First-principles data

The (110) facet of Co-Pt-Ni-Al compound CoPtNi3Al3 [P4mm, No. 99] (6.0 Å film) was studied in HSE06, where its computed bandgap energy equals 0.0 eV. the Nb-Ni-Zn compound NbNi14Zn [P4/mmm, No. 123] was studied in PBEsol, where its density of states N(E) averaged over approximately EF ± 0.4 eV equals 1.339 states/eV per atom, its spin polarization P close to the Fermi level equals -40.84 % and its maximum local spin moment equals 0.726 μ_B. Within MACE-MPA-0 (machine-learned potential), ordered Mg0.25Zn0.5Hg0.25S0.25Se0.75 [Pm, No. 6] is found to have an average volume per atom of 25 Å3/atom. Within HSE06, the (11-20) facet of Y-Au-Zn compound Y3AuZn2 [P-3m1, No. 164] (10.0 Å film) is found to have a vacuum work function of 3.5 eV. Within r2SCAN+D3(BJ)-ATM, neutral V_P (site 3 of 4) in ordered InP0.5As0.5 [P3m1, No. 156] (48-atom cell) (remark: doubtful: the moment doesn't fit the electron count, so bands are partly filled on this k-mesh) is found to have a computed HOMO-LUMO gap of 0.000 eV. Within r²SCAN, ordered CaNbSn0.5Ge0.5 [Cmcm, No. 63] is found to have an average volume per atom of 23 Å3/atom. K2BF6(010) [Cm, No. 8] (7.8 Å film) was studied in r2SCAN+rVV10, where its density of states N(E) averaged over approximately EF ± 0.2 eV equals 0.623 states/eV per atom. Within BEEF-vdW, the Cr-Au compound CrAu5 [Cmmm, No. 65] is found to have a density of states N(E) averaged over approximately EF ± 0.4 eV of 0.363 states/eV per atom and a maximum local spin moment of 3.684 μ_B. HfZrNbN3 [P-6m2] was studied in r²SCAN, where its a equals 3.096 Å and its lattice constant c equals 16.49 Å. The (101) surface of Ca4InSb [P4/mmm] (12.9 Å film) was studied in MS-PBEl, where its electron affinity χ equals 2.2 eV. A sheet of Sn3Ge2S2Se8 [Cm] (1 layer) was studied in LDA, where its computed bandgap energy equals 0.3 eV. Hf_W in wolframite-type magnesium wolframate (1 in 8) was studied in r2SCAN+D3(BJ) (remark: doubtful: it includes the strain energy of another functional's geometry), where its ΔE_sub equals 1.4 eV. Within r²SCAN, a sheet of AsP is found to have an ionization energy of 6.0 eV. Within LDA+SOC, Ti4CrAlC2 [P-6m2] is found to have a density of states N(E) averaged over approximately EF ± 0.4 eV of 0.689 states/eV per atom, a maximum local spin moment of 2.251 μ_B and a maximum on-site orbital magnetic moment (absolute value) of 0.027 μ_B. The (001) facet of Ru-Pd-Ga compound Ru5PdGa6 [Immm, No. 71] (6.4 Å film) was studied in PBEsol, where its surface formation energy equals 2.0 J/m2. In_Zn (site 3 of 3) in ordered Mg0.125Cd0.5Zn0.375S [P3m1, No. 156] (16.7% In) was studied in HSE06 (remark: doubtful: the moment doesn't fit the electron count, so bands are partly filled on this k-mesh), where its computed maximum gap around the Fermi energy equals 0.833 eV, its computed HOMO-LUMO gap equals 0.000 eV, its total magnetic moment per cell equals 0.778 μ_B and its maximum local spin moment equals 0.240 μ_B.